At the r²SCAN level, monoclinic CaHClF2 (P2_1/m, no. 11) shows a H–F nearest-neighbor distance of 1.01 Å, a Ca–F nearest-neighbor distance of 2.36 Å and a Ca–Cl nearest-neighbor distance of 2.80 Å.